First-principles data

HSE predicts that Pt$_4$ScMgSi$_2$ (Amm2, orthorhombic) has a density of states within about 0.4 eV of the Fermi level of 0.238 states/eV per atom.
HSE gives an Al$_3$PtHf$_3$Ge$_2$(10-10) slab (P-62m, hexagonal) (17.6 Å film) (remark: doubtful: it includes the strain energy of another functional's geometry) a surface energy of 1.3 J/m².
TM predicts that the neutral ruthenium vacancy in AgRuO$_4$ (C2/c, monoclinic) (24-atom cell) (remark: doubtful: the average over energy may be far from the value at the Fermi level itself, and can even change the other way) has a density of states within about 0.4 eV of the Fermi level of 0.537 states/eV per atom.
OFR2 gives Nb2WS5Se (Cm) a density of states within about 0.2 eV of the Fermi level of 0.642 states/eV per atom.